Simulation summary

[r2SCAN+SOC] V₅B₂Si in Fmmm, #69, Nb_V (3-fold site), 1 in 20: DOS within ~0.4 eV of EF = 0.402 states/eV per atom
[GGA-PBEsol] NiCo₃Si₈ in C2/m, #12: DOS within ~0.4 eV of EF = 0.260 states/eV per atom
[LDA] PdFe in P6₃/mmc, #194, V_Pd⁰, 36-atom cell: DOS within ~0.4 eV of EF = 0.937 states/eV per atom, spin polarization near EF = -60.37 %, total magnetization of the cell = 56.51 μ_B, maximum local spin moment = 2.904 μ_B
[r²SCAN] Ti₂ZrHf₃N₆ in P1̄, #2, vanadium dopant on a Ti site, 1 in 4: DOS within ~0.4 eV of EF = 0.338 states/eV per atom, spin polarization near EF = -6.41 %, maximum local spin moment = 1.711 μ_B
[WC] Ta2WVP4 in P3m1: DOS within ~0.4 eV of EF = 0.316 states/eV per atom
[GGA-PBEsol] Sn₃Na in Pm3̄m, #221: DOS within ~0.4 eV of EF = 0.454 states/eV per atom
[PBEsol+U] ordered Zr₀.₅Ti₀.₅N in P4/mmm, #123, P_N (next to 2 Ti and 4 Zr), 1 in 16: DOS within ~0.4 eV of EF = 0.416 states/eV per atom
[GGA-PBE] delta-HfN, H_N, 1 in 16: DOS within ~0.4 eV of EF = 0.291 states/eV per atom
[GGA-PBE] Sn₂Si₄C₅Ge in P3m1, #156: DOS within ~0.4 eV of EF = 0.118 states/eV per atom
[GGA-PBEsol] Ta₂Ti₃Si₃ in Ama2, #40, Ti_Ta⁰ (15-fold site), 32-atom cell: DOS within ~0.4 eV of EF = 0.747 states/eV per atom
[WC] face-centered cubic Ru: DOS within ~0.4 eV of EF = 1.121 states/eV per atom
[GGA-PBE] Nb₂O₃Se in P3m1, #156, Ta_Nb (3-fold site), under -3% of biaxial strain in the (0001) plane (on the ordered crystal's own axes), 25% Ta (remark: doubtful): DOS within ~0.4 eV of EF = 0.759 states/eV per atom